Computed values

Formula & Space group & Method & Magnetization [T] & Spin polarization at the Fermi level [%] \\
\hline
Gd2Fe12P7 & Pm & DFT-r2SCAN & 0.40 & 18 \\
Ba$_{8}$Cu$_{2}$Ni & C2/m & r²SCAN+rVV10 & 0.009 & -25 \\